Simulation summary

| Compound | System | Functional | Remark | 0/-1 CTL relative to the Si₀.₅Ge₀.₅ VBM [eV] |
|---|---|---|---|---|
| near-interface V_Si in a SiO₂/Si₀.₅Ge₀.₅(001) stack (Si₀.₅Ge₀.₅ strained to Si) | at a depth of 0.6 Å in amorphous SiO₂ from interface 1, with 1 Ge, 2 O and 1 Si nearest neighbors | r2SCAN meta-GGA | one site in one model; one charge is only metastable; its rebonding leaves an atom further out short of a bond; not converged with the cell's size; the same calculation in HSE06 missed its lab check | -0.17 |